Within r2SCAN meta-GGA, Sc₄C₂F (R-3m, #166) is found to have a dNN(Sc–C) of 2.21 Å and a dNN(Sc–F) of 2.49 Å.
Within r2SCAN+rVV10, RbCuHg₂I₆ (P1, #1) is found to have a dNN(Cu–I) of 2.53 Å, a dNN(Hg–I) of 2.68 Å and a dNN(Rb–I) of 3.57 Å.
ZrSb₄O₁₂ (I4/mmm, #139) was studied in r2SCAN meta-GGA, where its dNN(Sb–O) equals 1.93 Å and its dNN(Zr–O) equals 2.24 Å.
Within r2SCAN meta-GGA, ordered ScIn₀.₅Ga₀.₅ (P4/mmm, #123) is found to have a dNN(Sc–Ga) of 2.93 Å and a distance between nearest indium atoms of 3.13 Å.
Within r2SCAN+rVV10, Rb₂LaScSe₄ (P2/m, #10) is found to have a dNN(Sc–Se) of 2.76 Å, a dNN(La–Se) of 2.98 Å and a dNN(Rb–Se) of 3.34 Å.
Within r2SCAN meta-GGA, EuZn₂Ge₂ (P4/nmm, #129) is found to have a dNN(Zn–Ge) of 2.43 Å and a dNN(Eu–Ge) of 3.28 Å.
Within r2SCAN meta-GGA, Ca₂Pt₇CuP₃ (I-4m2, #119) is found to have a dNN(Pt–P) of 2.28 Å, a dNN(Pt–Cu) of 2.77 Å, a distance between nearest platinum atoms of 2.77 Å and a dNN(Ca–P) of 3.04 Å.
Within r2SCAN+rVV10, CaTiBi₃ (Pbcm, #57) is found to have a dNN(Ti–Bi) of 2.86 Å, a distance between nearest bismuth atoms of 3.18 Å and a dNN(Ca–Bi) of 3.36 Å.
Within r2SCAN meta-GGA, Sr₃Pd₂Si₄ (C2/m, #12) is found to have a dNN(Pd–Si) of 2.37 Å, a distance between nearest silicon atoms of 2.38 Å and a dNN(Sr–Si) of 3.30 Å.
Within r2SCAN meta-GGA, CaCu₂Ga₂ (P4/nmm, #129) is found to have a dNN(Cu–Ga) of 2.43 Å and a dNN(Ca–Cu) of 3.16 Å.
CsKNpS₃ (C2/c, #15) was studied in r2SCAN+rVV10, where its dNN(Np–S) equals 2.52 Å, its dNN(K–S) equals 3.03 Å and its dNN(Cs–S) equals 3.67 Å.
La2NiSi3 (P6/mmm) was studied in r2SCAN meta-GGA, where its dNN(Ni–Si) equals 2.28 Å and its dNN(La–Si) equals 3.20 Å.
Ca₂Fe₂As₂N (C2/m, #12) was studied in r2SCAN meta-GGA, where its dNN(Fe–N) equals 1.84 Å, its dNN(Fe–As) equals 2.42 Å and its dNN(Ca–N) equals 2.58 Å.
SrIn₂Sn₂ (I4/mmm, #139) was studied in r2SCAN meta-GGA, where its distance between nearest indium atoms equals 2.78 Å, its dNN(In–Sn) equals 2.97 Å and its dNN(Sr–Sn) equals 3.80 Å.
Within r2SCAN meta-GGA, AgSn₅As₄ (I4/mmm, #139) is found to have a dNN(Sn–As) of 2.81 Å and a dNN(Ag–Sn) of 2.87 Å.
Within r2SCAN+U, Ca2ScUO6 (P21/c) is found to have a dNN(Sc–O) of 2.11 Å, a dNN(U–O) of 2.14 Å and a dNN(Ca–O) of 2.33 Å.
Within r2SCAN+U, MnPtPuO₆ (C2/c, #15) is found to have a dNN(Mn–O) of 1.95 Å, a dNN(Pt–O) of 2.00 Å and a dNN(Pu–O) of 2.10 Å.
Within r2SCAN meta-GGA, Ba₇Al₁₃ (P-3m1, #164) is found to have a distance between nearest aluminum atoms of 2.70 Å and a dNN(Ba–Al) of 3.49 Å.
ZrV₆Sn₆ (P6/mmm, #191) was studied in r2SCAN meta-GGA, where its distance between nearest vanadium atoms equals 2.73 Å, its dNN(V–Sn) equals 2.76 Å and its dNN(Zr–Sn) equals 3.02 Å.
SiI₂Br (C2/m, #12) was studied in r2SCAN+rVV10, where its dNN(Si–Br) equals 2.21 Å and its dNN(Si–I) equals 2.44 Å.
ordered Sc₃.₅In₁.₅N (Cmmm, #65) was studied in r2SCAN meta-GGA, where its dNN(Sc–N) equals 2.20 Å and its dNN(Sc–In) equals 3.06 Å.
SrAlH4I (C2/m) was studied in r2SCAN meta-GGA, where its dNN(Al–H) equals 1.60 Å, its dNN(Sr–H) equals 2.38 Å and its dNN(H–I) equals 3.35 Å.
Na₃Eu(PO₄)₂ (C2/m, #12) was studied in r2SCAN meta-GGA, where its dNN(P–O) equals 1.53 Å, its dNN(Na–O) equals 2.25 Å and its dNN(Eu–O) equals 2.37 Å.
Within r2SCAN+rVV10, Rb2CaHfTe4 (P2/m) is found to have a dNN(Hf–Te) of 2.89 Å, a dNN(Ca–Te) of 3.13 Å and a dNN(Rb–Te) of 3.51 Å.
Within r2SCAN meta-GGA, KEuAsO₄ (P2₁/m, #11) is found to have a dNN(As–O) of 1.69 Å, a dNN(Eu–O) of 2.48 Å and a dNN(K–O) of 2.76 Å.
Within r2SCAN meta-GGA, Ti₄CSe₅ (C2/m, #12) is found to have a dNN(Ti–C) of 2.12 Å and a dNN(Ti–Se) of 2.50 Å.
VGe (Cmcm, #63) was studied in r2SCAN meta-GGA, where its dNN(V–Ge) equals 2.49 Å.
Within r2SCAN meta-GGA, Ti3Ni12Al (P4/mmm) is found to have a dNN(Ni–Al) of 2.49 Å, a distance between nearest nickel atoms of 2.49 Å and a dNN(Ti–Ni) of 2.49 Å.
ThTeO₅ (C2/c, #15) was studied in r2SCAN meta-GGA, where its dNN(Te–O) equals 1.87 Å and its dNN(Th–O) equals 2.22 Å.
Within r2SCAN meta-GGA, Ca₂Sc₄P₃O₂ (I4/mmm, #139) is found to have a dNN(Sc–O) of 2.12 Å, a dNN(Ca–O) of 2.38 Å and a dNN(Sc–P) of 2.72 Å.
C₂₀O₂I₂F₈ (P2₁/c, #14) was studied in r2SCAN+rVV10, where its dNN(C–O) equals 1.21 Å, its dNN(C–F) equals 1.32 Å, its distance between nearest carbon atoms equals 1.38 Å and its dNN(C–I) equals 2.09 Å.
NaAg₂YBr₆ (R3, #146) was studied in r2SCAN+rVV10, where its dNN(Y–Br) equals 2.79 Å, its dNN(Ag–Br) equals 2.80 Å and its dNN(Na–Br) equals 2.88 Å.